Computed values

We ran MACE-MPA-0 (machine-learned potential) on CsInS2 in C2/c and found that its volume per atom is 37.6 Å^3/atom.

We ran PBEsol on CsPbTlCl6 in No. 149 (+2% biaxial strain in the (11-20) plane, other dimensions held) (remark: without LO-TO splitting) and found that its highest Γ-point phonon frequency is 231 cm-1.

When NaAlHf2O6 in R3 is calculated with MACE-MPA-0+D3(BJ) (machine-learned potential), the isotropic shear modulus μ (Hill approximation) is 86.94 GPa, the aggregate Young's modulus Y (VRH) is 220.0 GPa, the c11 is 282.5 GPa, the c12 is 112.5 GPa, the c13 is 86.30 GPa and the c33 is 271.2 GPa.

We ran HISS on InGaAsP in No. 115 (remark: without LO-TO splitting) and found that its highest Γ-point phonon frequency is 367 cm-1.